α-cristobalite SiO2(101) with 4.9 single silanols per nm², band of the Si-O stretch of OH bonded to Si (mixed with the wag of CH2 bonded to C and Ru; motion of the slab's own bonds; the higher in wavenumber of 2 such; one mode per cell) at the reacting site after the step O-H* + Ru(EtCp)(dmpd) → O-Ru(dmpd)* + EtCpH (dmpd = 2,4-dimethylpentadienyl), 1.6 nm² cell
functional: rev-vdW-DF2
remark: such values missed their lab check in r2SCAN+rVV10; the product may have lower forms
harmonic wavenumber: 935 1/cm

α-Al2O3 (R-3c), C on Al's site next to C on Al's site, charge -2, Ci symmetry, local vibrational mode: the 2nd highest of 5, shared by the defect's C and C
functional: HSE06 at r2SCAN's lattice
remark: its lab check passed, but had no case like this
harmonic wavenumber: 1498 1/cm

4H-SiC (P63mc), Sc on Si's site next to interstitial O, 4H polytype, charge 0, Cs symmetry, local vibrational mode: the highest of 2, mainly a stretch of C-O
functional: RPBE at r2SCAN's lattice
harmonic wavenumber: 1208 1/cm

bare Ru(0001) surface, band of the antisymmetric deformation of CH3 bonded to N (mixed with the umbrella of CH3 bonded to N; the higher in wavenumber of 2 such; 2 modes per cell) at the reacting site after the step SiMe3* → SiMe2* + Me* (earlier: SiMe3(NMe2) dissociates at its bond to NMe2), in-plane cell area of 1.0 nm²
functional: r2SCAN+rVV10
remark: such values missed their lab check in r2SCAN+rVV10; the product may have lower forms
intensity-weighted centroid of the harmonic frequencies: 1484 1/cm
harmonic frequency with H replaced by D: 1107 1/cm

bare Mo(110), band of the antisymmetric C-H stretch of CH3 bonded to Si (2 modes per cell) at the reacting site before the step Cl* + SiMe3* → SiMe3Cl (earlier: SiMe3Cl dissociates at its bond to Cl), 1.1 nm² cell
functional: rev-vdW-DF2
remark: such values missed their lab check in r2SCAN+rVV10
intensity-weighted centroid of the harmonic frequencies: 2999 1/cm

amorphous InGaZnO4 slab bearing 6.9 OH per square nanometer of surface, band of the bend of OH bonded to Ga and In (the lower in wavenumber of 2 such; one mode per cell) at the reacting site before the step O-AlCl2* + H2O → O-AlCl(OH)* + HCl (earlier: AlCl3 monomer binds at O-H and loses Cl as HCl), in-plane cell area of 1.2 nm²
functional: rev-vdW-DF2
remark: such values missed their lab check in r2SCAN+rVV10; one small patch, and a learned potential made the glass
harmonic wavenumber: 831 1/cm

2H-MoS2, N_S–Nb_Mo pair, 2H polytype, at the measured lattice, charge -1, Cs symmetry, local vibrational mode: the 2nd highest of 4
functional: DFT (r2SCAN)
harmonic wavenumber: 576 1/cm
ν̃_harm (¹⁴N → ¹⁵N at the defect's N): 558 1/cm

hydroxylated monoclinic HfO2(-111) slab carrying 2.3 bridging and 2.3 terminal OH groups per square nanometer, band of the bend of OH bonded to two Hf (the lower in wavenumber of 2 such; 2 modes per cell) at the reacting site before the step O-H* + SiCl4 → O-SiCl3* + HCl, in-plane cell area of 1.3 nm²
functional: DFT (PBEsol)
remark: such values missed their lab check in r2SCAN+rVV10
intensity-weighted centroid of the harmonic frequencies: 1015 1/cm

adsorbate-free Si(001)-(2x1), band of the Si-C stretch of CH3 bonded to Si (one mode per cell) at the reacting site after the step SiH3CH3(g) → SiH2CH3* + H* (at the two atoms of one dimer (bare Si and bare Ge)), in-plane cell area of 2.4 nm²
functional: rev-vdW-DF2
remark: the product may have lower forms
harmonic wavenumber: 687 1/cm

hexagonal GeO2, P_Ge–Y_Ge pair, charge 0, C1 symmetry, local vibrational mode: the 5th highest of 9, in a phonon gap
functional: DFT (r2SCAN)
remark: its lab check passed, but had no case like this
harmonic wavenumber: 670 1/cm

cubic Y2O3 (Ia-3), F_O–H_i pair, charge 0, C1 symmetry, local vibrational mode: the 2nd highest of 3
functional: DFT (r2SCAN)
harmonic wavenumber: 1116 1/cm
harmonic vibrational frequency (80-site supercell, single k-point): 1134 1/cm
ω_harm (defect H → D): 802 1/cm

wurtzite GaN (P63mc), S_N–V_Ga pair, charge -2, Cs symmetry, local vibrational mode: the 3rd highest of 4, in a phonon gap
functional: RPBE at r2SCAN's lattice
remark: its lab check passed, but had no case like this
harmonic wavenumber: 385 1/cm

zinc-blende InP (F-43m), B_In–H_i pair, charge +1, C3v symmetry, local vibrational mode: the 3rd highest of 10, a bend or wag of H across its bond to P, 2-fold degenerate
functional: PBEsol at r2SCAN's lattice
harmonic vibrational frequency (64-site supercell, single k-point): 592 1/cm

(0001) surface of β-Si3N4 bearing 6.0 NH2 and 6.0 NH per square nanometer, band of the rock of CH3 bonded to N (mixed with the rock of CH3 bonded to C; the higher in wavenumber of 2 such; 2 modes per cell) at the reacting site before the step N-Hf(NH2)(NEtMe)2* + NH3 → N-Hf(NH2)2(NEtMe)* + HNEtMe (earlier: Hf(NEtMe)4 binds at N-H and loses NEtMe as HNEtMe, then NH3 replaces the grafted group's NEtMe with NH2, releasing HNEtMe), in-plane cell area of 1.5 nm²
functional: r2SCAN+rVV10
remark: such values missed their lab check in r2SCAN+rVV10
intensity-weighted centroid of the harmonic frequencies: 1235 1/cm

Ge(100)-(2×1), with one H on each dimer atom, band of the C-H stretch of CH2 bonded to C and N (the lower in wavenumber of 2 such; one mode per cell) at the reacting site after the step Ge-H* + Hf(NEtMe)4 → Ge-NEtMe* + HfH(NEtMe)3, 1.3 nm² cell
functional: DFT (PBEsol)
remark: the product may have lower forms
harmonic wavenumber: 2818 1/cm